DFT (PBEsol) gives a neutral N vacancy in TaNbN2 (P-6m2) (36-atom cell, from the pure elements) an E_f of 3.07 eV.
DFT (PBEsol) gives Mg4Cr4P4Br3Cl (Imm2) a density of states within about 0.4 eV of the Fermi energy of 0.377 states/eV per atom, a spin polarization near E_F of 98.89 %, a maximum site-projected spin moment of 3.562 μB and an enthalpy of mixing ΔH_mix from the Pmm2 end members MgCrPBr and MgCrPCl of 1.673 meV atom⁻¹.